DFT results

compound & system & functional & remark & result \\
\hline
amorphous indium gallium zinc oxide with an atomic ratio of In:Ga:Zn = 3:2:1 & O atom (bonded to 3 Ga; 2.90 Å from the defect) at an O vacancy (charge +2; the missing O was bonded to 2 In and 1 Ga; nearest metals In at 2.0 Å, In at 2.4 Å, Ga at 2.6 Å, Ga at 3.0 Å and Ga at 3.4 Å) & DFT (r2SCAN) & such values missed their lab check; a learned potential made the glass & C_Q (e²qQ/h) of ¹⁷O 4.41 MHz; asymmetry parameter of the nuclear quadrupole interaction 0.37 \\
a-Ga2O3 & O atom (bonded to 3 Ga; to 2 Ga without the defect; 2.63 Å from the defect) at interstitial H (charge -1; as H on metal; nearest metals Ga at 1.6 Å, Ga at 2.4 Å, Ga at 2.6 Å, Ga at 2.9 Å and Ga at 2.9 Å) & HSE06 on r2SCAN geometries & such values missed their lab check; a learned potential made the glass; the structure isn't a minimum in HSE06; usually not the lowest form at this charge & C_Q (e²qQ/h) of ¹⁷O 6.23 MHz \\
amorphous indium gallium zinc oxide with an atomic ratio of In:Ga:Zn = 2:2:1 & O atom (bonded to 2 In and 1 Zn at 1.97 to 2.15 Å), defect-free, quenched sample 3 & DFT (r2SCAN) & such values missed their lab check; a learned potential made the glass & C_Q (e²qQ/h) of ¹⁷O 4.10 MHz; asymmetry parameter of the nuclear quadrupole interaction 0.69 \\
low-density amorphous InGaZnO4 (4.75 g/cm³) & O atom (bonded to 2 In and 1 Zn at 2.00 to 2.06 Å), defect-free, quenched sample 1 & r2SCAN with semicore states & such values missed their lab check; a learned potential made the glass & C_Q (e²qQ/h) of ¹⁷O 4.16 MHz \\